Calculated properties

## AuCu3-type YPd3
PBEsol results
ρ_calc: 10.15 g/cc
energy above the convex hull of competing phases: -108 meV/atom
electronic DOS g(EF): 0.52 per eV per atom